Simulation summary

Crystal & Space group & Case & Method & Remark & Result \\
\hline
MgO & Fm-3m & F on O's site next to Sc on Mg's site, charge 0, spin 1, about Cs symmetry, nucleus: F with 3 Mg at 1.95 to 1.98 Å and 1 Sc at 2.34 Å, part of the defect, 2.34 Å from the atom with the most spin & PBEsol on HSE06 geometries & the ground state is unsure; not a gapped ground state in this method; in a test radical the isotropic part was over 25% off the all-electron value & isotropic ¹⁹F hyperfine coupling constant 526 MHz; axial component b of the fluorine-19 hyperfine interaction (A∥ = a$_{iso}$ + 2b) 26.4 MHz \\
diamond (Fd-3m) with 1.56% of the C atoms replaced by As (2.8×10²¹ cm⁻³) & - & periodic array of neutral dopants, at the undoped r2SCAN lattice, no spin-orbit coupling & LAK on r2SCAN geometries & not checked against measurements & doping-induced shift of the lowest level of the split conduction band edge -0.331 eV; CB-edge spectral weight in the lowest split level 51 %; shift with doping of the next-to-lowest level of the split conduction band minimum (CBM) -0.100 eV; spectral weight of the second-lowest level of the split conduction band edge 47 % \\
the aqueous cleavage of the Ga-N bond of Ga(OH)F(H2O)-NHGa(OH)2(H2O) (a cluster model of GaN) by HF with H3O⁺ & - & 3 further explicit waters, etchant at 1 mol/L, its parts already together, a path on which the metal first binds the new group & r2SCAN-D4/SMD//B3LYP-D4 & this method missed its lab check; the metal has fewer neighbors than in many solids, so may react far more easily than its film; the metal may hold too few waters; ωB97M-V's barriers on metals are below measured ones; forms with a further bridge, which can be much lower, were left out & Gibbs free energy barrier at 25 °C (largest rise from the reactants or any preceding minimum) 73.9 kJ/mol; log10 of the reaction rate per bond in 1/s from the Eyring equation at 25 °C with the preassociated etchant complex at 1 M -0.1 \\
gas-phase dissociative ionization e⁻ + W(C2Me2)(CO)5 → W(C2Me2)(CO)4⁺ + CO + 2 e⁻ & - & C2Me2: 2-butyne & B2GP-PLYP-D3(BJ)//ωB97X-D3(BJ) & not checked against measurements & 0 K thermochemical limit for the reaction 8.35 eV \\
monoclinic ZrO$_2$ & P2$_1$/c & defect pair of a Hf atom occupying a Zr lattice site and a Ta atom occupying a Zr lattice site, charge 0, spin 1/2, about C1 symmetry, nucleus: O with 1 Ta at 2.12 Å, 1 Hf at 2.16 Å and 2 Zr at 2.26 to 2.28 Å, 2.12 Å from the atom with the most spin & DD-PBE0 on HSE06 geometries & - & isotropic ¹⁷O hyperfine constant A$_{iso}$ 1.43 MHz; anisotropic ¹⁷O hyperfine coupling constant b (A∥ = a + 2b) -2.76 MHz; ¹⁷O NQCC 1.13 MHz; Voronoi atomic spin population ρ 0.030 electrons \\
M-phase (P21/c) HfO$_2$ (111) film with 6 layers of metal ions and vacuum on both sides & - & bare, doped with 1 Si for Hf per 49 Å² cell, dopants in the second cation layer & r2SCAN+rVV10 & not checked against measurements & ECN_av(Si) 4.0; mean distance from Si to its bonded neighbours 1.656 Å; mean Si Bader charge 3.20 e; mean change of the bond vectors well away from the dopants 0.03 Å \\
α-PdCl2(110) & - & reaction PdH2* → Pd vacancy + PdH2(g) at a top Pd atom (originally bonded to 4 Cl), 1.55 nm² cell & RPBE//r2SCAN+rVV10 & not checked against measurements; a state may be metastable & E$_{des}$ of the etch product 1.98 eV \\
O interstitial near the amorphous HfO$_2$/monolayer WS$_2$ interface & - & 0.1 Å into the monolayer WS2 from interface 1, bonded to 1 S at charge 0, bonded to 1 H + 1 Hf at charge -2 & HSE06+D3(BJ) & one site in one model; a metastable level; the defect moves or rebonds away from this site; its depth differs with its charge; this method missed its lab check; includes rebonding & vertical charge transition level (-1 → -2, at the charge--1 geometry) above the valence band edge of monolayer WS$_2$ 2.40 eV; relaxation energy after the vertical transition from charge -1 to -2 2.31 eV; total mass-weighted displacement, -1/-2 13.6 amu^½ Å \\
bare Mo(110) & - & band of the C-C stretch of CH bonded to two C and Ru (the lower in wavenumber of 2 such; one mode per cell) at the reacting site after the step RuCp2 → Ru(C5H5)* + C5H5*, 1.1 nm² cell & r2SCAN+rVV10 & such values missed their lab check in r2SCAN+rVV10; the product may have lower forms & harmonic frequency ω 1131 1/cm; harmonic freq. (deuterated, H → D) 1073 1/cm \\
anatase TiO2 & I41/amd & Co on Ti's site, net spin 2 μB at charge +1 and 1 μB at charge 0 & DD-r2SCAN & the same atoms are lower as another defect; a lower electronic state was found; the host also self-traps holes; such values missed their lab check & vertical emission energy for radiative hole capture at charge state 0 0.10 eV; vertical photoionization energy for hole emission from charge state +1 2.34 eV \\
(101)-oriented alpha-cristobalite SiO$_2$ with 4.9 Q3 Si-OH surface sites per nm² & - & band of the rock of CH2 bonded to two C (the lower in wavenumber of 2 such; one mode per cell) at the reacting site after the step Ru(chd)(CO)3 → Ru(chd)(CO)2* + CO (chd = 1,3-cyclohexadiene), 1.6 nm² cell & r2SCAN+rVV10 & not checked against measurements; the product may have lower forms & infrared intensity per cell for polarization perpendicular to the surface 1.1 km/mol \\
shorted metal-ferroelectric-metal structure of Pca2_1 Hf$_{0.5}$Zr$_{0.5}$O$_2$(001) with Hf(0001) as top and bottom electrodes & - & 8 cation planes thick, ordered alloy, hcp Hf strained to fit the film, abrupt single-domain model, polarization counted from cubic fluorite, polarized from bottom to top, with one O moved from the film's outermost layer into the electrode at the top interface, one per 79 Å², neutral cell, planes counted from the interface that the polarization points away from & r2SCAN+rVV10 & not checked against measurements; the electrode is strained by up to 5.1% & PDOS of cation plane 7 at the Fermi level 0.034 per eV per cation; PDOS of cation plane 8 at the Fermi level 0.29 per eV per cation \\
Al/W co-substituted Pca2₁ Hf$_{0.5}$Zr$_{0.5}$O$_2$ (Al on 6.25% of cation sites, W on 3.12% of cation sites) & - & stress-free, one quasi-random Zr15Hf14Al2WO64 cell & r2SCAN+rVV10 & - & average effective coordination number of W 5.7; mean bond length at W sites 1.936 Å \\
amorphous In-Ga oxide (In:Ga = 2:1) & - & O atom (neighbours Ga at 1.90 Å (which has 4 O), In at 2.12 Å (6 O), In at 2.17 Å (6 O), In at 2.26 Å (6 O)), defect-free, quenched sample 6, 1 eV broadening, energy scale calibrated to ZnO's measured peak & r2SCAN with half a core hole & not checked against measurements; a learned potential made the glass & peak absorption cross section at the oxygen K edge (1st peak out of 3) 1.09 Mb; O K-edge absorption cross section at the 2nd of 3 peaks 1.34 Mb; photoabsorption cross-section σ at the 3rd of 3 O K-edge peaks 0.47 Mb \\
non-crystalline GeSe & - & one Ar atom, at one cell's lowest site, centred 2.74 Å from the nearest atom of the undisturbed glass, closest contact Ar to Se 3.34 Å, at rest & r2SCAN+rVV10 & a learned potential made the glass & highest harmonic eigenfrequency of the guest with the glass immobilised 130 1/cm; 2nd highest harmonic frequency of the guest (host atoms fixed) 100 1/cm; 3rd highest harmonic vibrational wavenumber of the guest in the rigid glass 90 1/cm \\
clean strained-Si (001) surface (2×1, +3.0% in-plane strain) & - & neutral N atom on Si's site, 2.51 nm² cell & HSE06-D3(BJ)//r2SCAN+rVV10 & r2SCAN+rVV10 missed its lab check; a bare dimer is flat rather than buckled in some state; includes a rearrangement of the surface; its electronic state is in doubt; on this stretched face a flat dimer may be lower; the dopant has lost some of that site's bonds & energy change on moving the atom from the ninth to the second layer -1.24 eV \\
gas-phase reaction between SiH(CH$_3$)$_3$ and GeH$_2$ yielding the insertion product CH$_3$GeH$_2$SiH(CH$_3$)CH$_3$ & - & - & transition-state theory with Eckart tunneling on ωB97M-V//ωB97X-D3(BJ) & this method missed its lab check on rates; may be far slower at low pressure & log₁₀[k$_∞$(100 °C)/(cm³ molec⁻¹ s⁻¹)] -24.9; log₁₀[k$_∞$(200 °C)/(cm³ molec⁻¹ s⁻¹)] -22.6; log₁₀[k$_∞$(300 °C)/(cm³ molec⁻¹ s⁻¹)] -21.0; log₁₀[k$_∞$(400 °C)/(cm³ molec⁻¹ s⁻¹)] -19.9 \\
P on the Si sublattice at the Σ3 (111)[1$\bar{1}$0] symmetric tilt GB of CaF2-type NiSi$_2$ & - & most stable site, one solute atom per 0.88 nm² & DFT (r2SCAN) & - & closest P-Ni separation at the solute atom 2.32 Å; closest P-Si separation at the solute atom 2.34 Å; atoms-in-molecules (AIM) charge of the P solute atom -0.61 e; V$_{Voronoi}$ of the P solute 17.6 Å3 \\
perovskite-phase CaTiO$_3$ with 1 scandium substituted for titanium and 1 hydrogen interstitial for every 8 formula units & - & lowest arrangement found, stress-free, space group P1, pseudocubic axes a ≤ b ≤ c, single domain at 0 K and fixed strain & r2SCAN+rVV10 with PBEsol's Born charges and ε∞ & this method missed its lab check; the cell is polar, so this may be a frozen ferroelectric's response; r2SCAN+rVV10 overestimates undoped CaTiO3's permittivity & ΔD/(ε$_0$ ΔE) along b between E = ±1 MV/cm 100; polarisation response to a 1 MV/cm field along b, in the less polarisable sense 8.67 μC cm⁻²; volumetric capacitive energy density at 1 MV cm⁻¹ along b, for the field sign giving the smaller induced polarization 3.58 J/cm³; induced dipole moment per unit volume at 1 MV/cm along the dielectrically softer sense of b 8.86 μC cm⁻²; energy-storage density W at E = 1 MV/cm (E ∥ b, softer polarity) 3.69 J/cm³ \\
Ge & - & Cr substitutional, neutral, 2 unpaired electrons & r2SCAN + T-matrix and Boltzmann transport & this method missed its lab check; leaves out scattering by the defect's spin or reorientation & defect density required to reduce the lattice thermal conductivity by 10% at 300 K 1.2e+19 cm⁻³; defect density required to reduce the lattice thermal conductivity by 50% at 300 K 2.2e+20 cm⁻³ \\
a-In–Ga–Zn–O with cation ratio In:Ga:Zn = 1:1:2 & - & In atom (neighbours O at 2.12, 2.12, 2.31 and 2.32 Å; nearest metal Zn at 3.01 Å; 1.96 Å from the defect) with the most spin in its sphere at an O vacancy holding one H (charge 0; as H on metal; the missing O was bonded to 2 In and 2 Zn; nearest metals In at 2.0 Å, Zn at 2.1 Å, In at 2.2 Å, Zn at 2.2 Å and Zn at 3.5 Å) & HSE06 on r2SCAN geometries & a learned potential made the glass; this form is never the stable one in HSE06 & l = 0 component of the spin population in the atom's PAW augmentation sphere 0.211 electrons; atomic p spin population (PAW sphere) 0.095 electrons; local d spin magnetization in the PAW sphere 0.001 electrons \\
amorphous In$_2$O$_3$ (a-In$_2$O$_3$) & - & In atom (neighbours O at 2.05, 2.06, 2.19 and 2.45 Å; H at 1.83 Å; nearest metal In at 3.12 Å; 1.83 Å from the defect) at an O vacancy holding one H (charge +1; as H on metal; the missing O was bonded to 4 In; nearest metals In at 2.0 Å, In at 2.3 Å, In at 2.4 Å, In at 2.8 Å and In at 4.0 Å) & LAK on r2SCAN geometries & such values missed their lab check, which had only other elements; a learned potential made the glass & ¹¹⁵In quadrupolar coupling constant C_Q -275 MHz; quadrupole asymmetry parameter η 0.44 \\
[TaOF$_2$(OH)$_2$(H$_2$O)]⁻ + HF = [TaOF$_3$(OH)(H$_2$O)]⁻ + H$_2$O (aqueous) & - & - & r2SCAN-D4/SMD//B3LYP-D4 with 12 explicit outer waters & not checked against measurements, and ωB97M-V/SMD's mean absolute error on binding constants is 2.5 log units & log K$_{eq}$ at 25 °C 5.0 \\
one Y adatom on a θ-TaN(0001) slab whose next N layer is wholly NH & - & - & r2SCAN+rVV10 & this method missed its lab check on metal adatoms; it has partly or wholly broken a bond of the surface; the program warned about an electronic state; the slab's magnetism may be an artefact; an idealized termination & adatom adsorption energy E$_{ads}$ (gas-phase atom as zero, negative if bound) -5.841 eV \\